Computed values

orthorhombic Ba2GeSe (Cmcm)
functional: r²SCAN+rVV10
electronic DOS at the Fermi energy: 0.21 per eV per atom

orthorhombic Zr4Cr4MnFe3 (Amm2)
functional: r2SCAN meta-GGA
electronic DOS at the Fermi energy: 0.66 per eV per atom

orthorhombic Ti2Zn5Ge (Pbam)
functional: r2SCAN meta-GGA
electronic DOS at the Fermi energy: 0.38 per eV per atom

tetragonal Mg4AuGa3 (P4/mmm)
functional: r2SCAN meta-GGA
electronic DOS at the Fermi energy: 0.29 per eV per atom

hexagonal Sc6NiSb2 (P-62m)
functional: r2SCAN meta-GGA
electronic DOS at the Fermi energy: 0.66 per eV per atom

monoclinic Cs3NpSn2Te6 (C2/m)
functional: r²SCAN+rVV10
electronic DOS at the Fermi energy: 0.41 per eV per atom

tetragonal ScNi2Ge2 (P4/nmm)
functional: r2SCAN meta-GGA
electronic DOS at the Fermi energy: 0.56 per eV per atom

orthorhombic U2Co3Al9 (Cmcm)
functional: r2SCAN meta-GGA
electronic DOS at the Fermi energy: 0.35 per eV per atom

tetragonal MgHf2Zr (P4/mmm)
functional: r2SCAN meta-GGA
electronic DOS at the Fermi energy: 0.97 per eV per atom

orthorhombic MnNi5Pt6 (Cmmm)
functional: r2SCAN meta-GGA
electronic DOS at the Fermi energy: 0.88 per eV per atom

CsCl-type SmRh
functional: r2SCAN meta-GGA
electronic DOS at the Fermi energy: 0.57 per eV per atom

cubic ZrRuRhGa (F-43m)
functional: r2SCAN meta-GGA
electronic DOS at the Fermi energy: 0.068 per eV per atom

orthorhombic MgAgZn (Imma)
functional: r2SCAN meta-GGA
electronic DOS at the Fermi energy: 0.25 per eV per atom

orthorhombic Zr2NiP (Amm2)
functional: r2SCAN meta-GGA
electronic DOS at the Fermi energy: 0.68 per eV per atom

tetragonal ordered CaCu2In0.5Ga1.5 (P-4m2)
functional: r2SCAN meta-GGA
electronic DOS at the Fermi energy: 0.43 per eV per atom

cubic Mn2Pd6B (Fm-3m)
functional: r2SCAN meta-GGA
electronic DOS at the Fermi energy: 0.18 per eV per atom

Nb4BBi2 (I4/m)
functional: r2SCAN meta-GGA
electronic DOS at the Fermi energy: 0.31 per eV per atom

BaSr2RhIn (P4/mmm)
functional: r2SCAN meta-GGA
electronic DOS at the Fermi energy: 0.62 per eV per atom

rhombohedral Ba7Ta2Nb4O21 (R-3m)
functional: r2SCAN meta-GGA
electronic DOS at the Fermi energy: 0.14 per eV per atom

trigonal Sr6PdPt2 (P-31m)
functional: r2SCAN meta-GGA
electronic DOS at the Fermi energy: 0.47 per eV per atom

hexagonal Sr2CuAuAs2 (P-6m2)
functional: r2SCAN meta-GGA
electronic DOS at the Fermi energy: 0.019 per eV per atom

tetragonal Sc2RhGa (P4/mmm)
functional: r2SCAN meta-GGA
electronic DOS at the Fermi energy: 0.53 per eV per atom

rhombohedral SbAs3 (R3m)
functional: r²SCAN+rVV10
electronic DOS at the Fermi energy: 0.091 per eV per atom

monoclinic In4Ga3Sn2 (C2/c)
functional: r2SCAN meta-GGA
electronic DOS at the Fermi energy: 0.39 per eV per atom